compound, space group, system, theory, lowest optical phonon at the zone centre (negative if imaginary) [cm⁻¹]
ordered GaTe₀.₅Se₀.₅, P6̄m2, external pressure of 4 GPa, PBE+D3(BJ), 36.09
niobium tantalum oxide NbTa₂O₆, P3̄m1, biaxially strained by +1.2% in the (0001) plane, DFT (PBE), -166.7